Computed values

Q: What does r²SCAN+rVV10 give for a free-standing (001) film of 12 cation layers cut from polar orthorhombic (Pca21) HfO2 (polar axis c, with 1 × (F⁻ added on the positive face and O replaced by F on the negative face) per 26 Å² cell) (remark: not checked against measurements)?
A: The average M–O_4c bond length on the positive polar face is 2.18 Å and the average Bader charge of O_4c on the P+ surface is -1.35 e.

Task: estimate the r²SCAN result for a Ga atom (bonded to 4 O; 3.72 Å from the defect) at interstitial H (charge -1; as H on metal; nearest metals Zn at 1.6 Å, Ga at 1.8 Å, Zn at 2.8 Å, Zn at 2.9 Å and Ga at 2.9 Å) in amorphous In-Ga-Zn-O (In:Ga:Zn = 1:3:2) (remark: such values missed their lab check; a learned potential made the glass; usually not the lowest form at this charge).
Answer: C_Q (e²qQ/h) of ⁷¹Ga -13.3 MHz and EFG tensor asymmetry 0.85

Task: estimate the LAK + Boltzmann transport with a constant mean free path result for CsCl-type LiPb (relaxed using the r2SCAN functional) (remark: the same calculation in r2SCAN missed its lab check; the lattice has imaginary phonons at 295 K in one or more functionals).
Answer: effective carrier density derived from the magnitude of the averaged Hall coefficient at 295 K 99.6 ×10²² cm⁻³ and Hall-effect mobility at 295 K per nm of carrier mean free path 0.0749 cm2/V·s

Q: What does r²SCAN give for an O atom (bonded to 1 In and 2 Ga; 3.20 Å from the defect) at an O vacancy (charge 0; the missing O was bonded to 3 In and 1 Ga; nearest metals In at 1.9 Å, In at 2.2 Å, In at 2.5 Å, Ga at 3.1 Å and Ga at 3.5 Å) in a-InGaO (In:Ga = 3:1) (remark: not checked against measurements; a learned potential made the glass; it may ionize in a larger cell; includes a lasting rearrangement of the glass; with the core hole its sign may differ)?
A: The initial-state O 1s core-level binding energy shift relative to the O average in the defect-free film is 0.13 eV and the ΔE<sub>B</sub>(O 1s, initial state) with respect to the same site in the defect-free cell is 0.09 eV.